LAK ΔSCF on r²SCAN geometries gives an In atom (neighbours O at 2.04, 2.06, 2.06 and 2.09 Å; nearest metal In at 2.97 Å; 2.52 Å from the defect) at an O vacancy (charge +2; the missing O was bonded to 2 In and 1 Ga; nearest metals Ga at 2.1 Å, In at 2.5 Å, In at 2.5 Å, Ga at 2.6 Å and Ga at 3.3 Å) in amorphous InGaZnO4 (remark: not checked against measurements; a learned potential made the glass; without the cell's charged background, about 0.2 eV higher per unit of positive charge) an In 3d core-level binding energy shift relative to the In average in the defect-free film of 0.33 eV.